DFT results

Crystal  Symmetry  System  Theory  Remark  Result
monoclinic Ag₂CO₃  -  -1.5% biaxial strain parallel to (010)  DFT-PBEsol  -  lowest q = 0 optical phonon frequency ν_opt (minus sign if imaginary) 19.02 cm-1
cubic SnZnCo₂  Fm3̄m  +0.8% biaxial strain parallel to (110)  DFT-r2SCAN  -  lowest q = 0 optical phonon frequency ν_opt (minus sign if imaginary) 172.4 cm-1
Ca3BSbO3  P63/mmc  -  DFT-r2SCAN  doubtful: two programs disagree under PBEsol  lowest q = 0 optical phonon frequency ν_opt (minus sign if imaginary) 74.78 cm-1
orthorhombic Be₃CdTe₄  Pmm2  -  DFT-HSE06  -  lowest q = 0 optical phonon frequency ν_opt (minus sign if imaginary) 50.17 cm-1
hexagonal LiO  P6̄m2  -  DFT-PBEsol  -  lowest q = 0 optical phonon frequency ν_opt (minus sign if imaginary) 224.2 cm-1
cubic PtRu₃  Pm3̄m  -  DFT-r2SCAN  -  lowest q = 0 optical phonon frequency ν_opt (minus sign if imaginary) 128.0 cm-1
cubic InCuPdHf  F4̄3m  -  DFT-r2SCAN  -  lowest q = 0 optical phonon frequency ν_opt (minus sign if imaginary) 112.2 cm-1
cubic Ca₄Po₃Te  Pm3̄m  +3.6% biaxial strain parallel to (001), zero out-of-plane strain  DFT-PBEsol  -  lowest q = 0 optical phonon frequency ν_opt (minus sign if imaginary) 38.34 cm-1; ⟨ε∞⟩ 7.475; isotropically averaged refractive index n(λ → ∞) 2.734
K4BaSnSe2Te2  Pm  -  PET-OMat-S+D3(BJ) (machine-learned potential)  -  lowest q = 0 optical phonon frequency ν_opt (minus sign if imaginary) 24.99 cm-1
AuSn2  R-3m  -  SOGGA  -  lowest q = 0 optical phonon frequency ν_opt (minus sign if imaginary) 102.7 cm-1
orthorhombic CoTa₅  Cmmm  -  DFT-HSE06  -  lowest q = 0 optical phonon frequency ν_opt (minus sign if imaginary) 100.0 cm-1
tetragonal BiCa₄Te₂Br  I4/mmm  -  DFT-PBEsol  -  lowest q = 0 optical phonon frequency ν_opt (minus sign if imaginary) 48.68 cm-1
MgGaAlSeSTe2  P1  +1.5% biaxial strain in the (010) plane, other dimensions held  DFT-r2SCAN  -  lowest q = 0 optical phonon frequency ν_opt (minus sign if imaginary) 68.11 cm-1; ⟨ε∞⟩ 5.937; isotropically averaged refractive index n(λ → ∞) 2.437
hexagonal CuAl  P6/mmm  uniaxial [11̄00] strain of +2.4%, laterally clamped  HSEsol  -  lowest q = 0 optical phonon frequency ν_opt (minus sign if imaginary) 80.34 cm-1
tetragonal Ga₃Co₂Fe  P4/mmm  -  DFT-r2SCAN  doubtful: it relaxed to a cell whose proportions differ from the given one's by over 8%  lowest q = 0 optical phonon frequency ν_opt (minus sign if imaginary) 107.9 cm-1
tetragonal In₂CdZr  P4/mmm  -  DFT-r2SCAN  -  lowest q = 0 optical phonon frequency ν_opt (minus sign if imaginary) 104.4 cm-1